Calculated properties

DFT-HSE06 gives an interstitial Al atom in Zn4SeS3 in No. 215 (atomically ordered alloy) (remark: a lower state may be missing; the host's gap may be too narrow; the guest may have taken a host atom's site; this method missed its lab check) a (+1/+3) defect level above the top of the valence band of 1.76 eV, a (+1/+3) defect level below the bottom of the conduction band of 1.27 eV, a (−1/+1) defect level above the top of the valence band of 2.89 eV and a (−1/+1) defect level below the bottom of the conduction band of 0.14 eV.
DD-r2SCAN predicts that a Be–Cd defect pair (Be(Ga)–Cd(Ga)) in wurtzite gallium nitride (ground-state configuration in each charge state) (remark: the pair may not be bound; not checked against measurements) has a (−2/−1) defect level above the top of the valence band of 1.51 eV, a pressure coefficient of ε(-1/-2) − E_V of 4 meV/GPa and a d[E_C − ε(-1/-2)]/dP of 34 meV/GPa.
DD-r2SCAN gives Au on Si's site next to Sn on Si's site in diamond cubic Si in Fd-3m (net spin 2 μB at charge +1 and 1 μB at charge 0) (remark: the spin is unsure) a (0/+1) defect level above the top of the valence band of 0.33 eV and a (0/+1) defect level below the bottom of the conduction band of 0.82 eV.
r2SCAN+rVV10 + SOC predicts that Mo-site La in free-standing 2H-MoTe2 single layer (remark: such values missed their lab check) has a (−1/0) defect level above the top of the valence band of 0.49 eV, a (−1/0) defect level below the bottom of the conduction band of 0.55 eV, an ε(0/-1) vs. vacuum of -4.46 eV, a (−2/−1) defect level above the top of the valence band of 1.09 eV, a (−2/−1) defect level below the bottom of the conduction band of -0.05 eV and an ε(-1/-2) vs. vacuum of -3.85 eV.
DD-RSH-CAM gives a Be-for-Al substitution in ScAl7N8 in No. 8 (ordered compound, not a random alloy, Wyckoff site 2a, 4 × N at d_avg = 1.91 Å) (remark: the carriers may be the host's own; a charge may not be stable; this method missed its lab check) a (0/+1) defect level above the top of the valence band of 0.89 eV.
DD-RSH-CAM gives an Ag-for-Mo substitution in 2H-molybdenum diselenide (remark: less sure for a partly filled d or f shell; a charge may not be stable) a (−2/−1) defect level above the top of the valence band of 1.10 eV and a (−2/−1) defect level below the bottom of the conduction band of 0.28 eV.
DFT-HSE06 gives an Al–H defect pair (Al(Si)–H(i)) in zircon-type hafnium silicate (ground-state configuration in each charge state) (remark: not checked against measurements) a (0/+1) defect level above the top of the valence band of 0.27 eV, a pressure coefficient of ε(+1/0) − E_V of -3 meV/GPa and a d[E_C − ε(+1/0)]/dP of 28 meV/GPa.
DD-r2SCAN gives a complex of a S-for-C substitution and a vanadium-for-Si substitution in 4H-silicon carbide (ground-state configuration in each charge state) (remark: not checked against measurements) a (+1/+2) defect level above the top of the valence band of 1.08 eV, a pressure coefficient of ε(+2/+1) − E_V of 11 meV/GPa and a d[E_C − ε(+2/+1)]/dP of -7 meV/GPa.
DFT-HSE06 gives an Os-for-Ga substitution in zinc-blende gallium arsenide (ground-state configuration in each charge state) a (0/+1) defect level above the top of the valence band of 0.82 eV, a pressure coefficient of ε(+1/0) − E_V of -6 meV/GPa and a d[E_C − ε(+1/0)]/dP of 123 meV/GPa.
DFT-HSE06 gives an In-for-Mg substitution in Mg3CdTe4 in No. 215 (atomically ordered alloy) (remark: spin-orbit coupling matters here, and is left out; a charge may not be stable; the host's gap may be too narrow; this method missed its lab check) a (0/+1) defect level above the top of the valence band of 2.26 eV, a (0/+1) defect level below the bottom of the conduction band of 0.50 eV, a (−1/0) defect level above the top of the valence band of 2.28 eV and a (−1/0) defect level below the bottom of the conduction band of 0.47 eV.
DFT-r2SCAN gives W on Hf's site next to a vacancy of O in monoclinic HfO2 in P21/c (on the O site with 3 Hf neighbours at a mean 2.08 Å, net spin 3 μB at charge -1 and 2 μB at charge -2) (remark: the spin is unsure; this method missed its lab check) a (−2/−1) defect level above the top of the valence band of 4.01 eV and a (−2/−1) defect level below the bottom of the conduction band of 0.58 eV.
DFT-HSE06 predicts that an interstitial Fe atom in HZO in No. 4 (atomically ordered alloy) (remark: a lower state may be missing; less sure for a partly filled d or f shell; a charge may not be stable; the host's gap may be too narrow; this method missed its lab check) has a (0/+1) defect level above the top of the valence band of 4.50 eV, a (0/+1) defect level below the bottom of the conduction band of 1.24 eV, a (−1/0) defect level above the top of the valence band of 4.68 eV and a (−1/0) defect level below the bottom of the conduction band of 1.06 eV.
r2SCAN+rVV10 + SOC gives an adatom of Al on the Se face on free-standing monolayer WSSe (Janus 2H) (remark: such values missed their lab check) a (0/+1) defect level above the top of the valence band of 1.04 eV, a (0/+1) defect level below the bottom of the conduction band of 0.54 eV, an ε(+1/0) vs. vacuum of -4.39 eV, a (−1/0) defect level above the top of the valence band of 1.88 eV, a (−1/0) defect level below the bottom of the conduction band of -0.30 eV and an ε(0/-1) vs. vacuum of -3.55 eV.
HSE06 on r2SCAN geometries gives interstitial Ge in amorphous Si2N2O (averaged over the lowest-energy site in each cell) (remark: not checked against measurements; a learned potential made the glass; the guest binds to a flaw of the glass in some cells) a (0/+2) defect level above the top of the valence band of 1.65 eV.
rev-vdW-DF2 predicts that Pt adatom on a freestanding 1T-phase HfSe2 monolayer (remark: such values missed their lab check) has a (−1/0) defect level above the top of the valence band of 0.65 eV, a (−1/0) defect level below the bottom of the conduction band of -0.08 eV and an ε(0/-1) vs. vacuum of -5.04 eV.
r2SCAN+rVV10 predicts that Ti on W's site in free-standing monolayer WS2 (2H) under 2% biaxial tension (remark: such values missed their lab check) has a (0/+1) defect level above the top of the valence band of -0.39 eV, a (0/+1) defect level below the bottom of the conduction band of 1.86 eV, an ε(+1/0) vs. vacuum of -6.21 eV, a (−1/0) defect level above the top of the valence band of 0.64 eV, a (−1/0) defect level below the bottom of the conduction band of 0.83 eV and an ε(0/-1) vs. vacuum of -5.18 eV.
r2SCAN with HSE06 band edges predicts that interstitial Pt in InAl3P4 in P-43m (an ordered alloy) (remark: a lower state may be missing; spin-orbit coupling matters here, and is left out; less sure for a partly filled d or f shell; a charge may not be stable; the host's gap may be too narrow) has a (+1/+2) defect level above the top of the valence band of 0.15 eV and a (+1/+2) defect level below the bottom of the conduction band of 2.25 eV.
r2SCAN+rVV10 + SOC predicts that In adatom on a freestanding 1T-phase ZrS2 monolayer (remark: such values missed their lab check) has a (+1/+2) defect level above the top of the valence band of -0.47 eV, a (+1/+2) defect level below the bottom of the conduction band of 1.97 eV and an ε(+2/+1) vs. vacuum of -7.23 eV.
DFT-HSE06 gives interstitial Ni in Ge4SeS3 in P-1 (an ordered alloy) (remark: a lower state may be missing; less sure for a partly filled d or f shell; this method missed its lab check) a (+1/+2) defect level above the top of the valence band of 0.38 eV, a (+1/+2) defect level below the bottom of the conduction band of 1.25 eV, a (0/+1) defect level above the top of the valence band of 0.92 eV and a (0/+1) defect level below the bottom of the conduction band of 0.72 eV.
DD-r2SCAN predicts that a Hf-for-Mg substitution in rock-salt magnesium oxide (spin magnetic moments of 1 and 2 μB in charge states +1 and 0, respectively) has a (0/+1) defect level above the top of the valence band of 7.51 eV and a (0/+1) defect level below the bottom of the conduction band of 1.11 eV.
r2SCAN+rVV10 with HSE06 band edges + a hydrogenic model with r2SCAN's band mass gives an interstitial Ag atom in Al2SbAs in No. 115 (atomically ordered alloy) (remark: a lower state may be missing; spin-orbit coupling matters here, and is left out; less sure for a partly filled d or f shell) a (0/+1) defect level above the top of the valence band of 1.31 eV and a (0/+1) defect level below the bottom of the conduction band of 0.02 eV.
DD-r2SCAN gives Sn on In's site next to a vacancy of In in bixbyite In2O3 in Ia-3 (on the In site with 6 O neighbours at a mean 2.18 Å and the In site with 6 O neighbours at a mean 2.19 Å, net spin 2 μB at charge +2 and 1 μB at charge +1) a (+1/+2) defect level above the top of the valence band of 1.16 eV and a (+1/+2) defect level below the bottom of the conduction band of 2.36 eV.
r2SCAN+rVV10 on r2SCAN geometries predicts that interstitial Rh in amorphous Nb2O5 (averaged over the lowest-energy site in each cell) (remark: not checked against measurements; a learned potential made the glass) has a (+1/+3) defect level above the top of the valence band of 2.02 eV and a (−1/+1) defect level above the top of the valence band of 2.72 eV.
DD-RSH-CAM predicts that a Mg-for-Al substitution in InAl7N8 in No. 8 (ordered compound, not a random alloy, Wyckoff site 2a, 4 × N at d_avg = 1.91 Å) (remark: this method missed its lab check) has a (0/+1) defect level above the top of the valence band of 0.45 eV and a (0/+1) defect level below the bottom of the conduction band of 4.77 eV.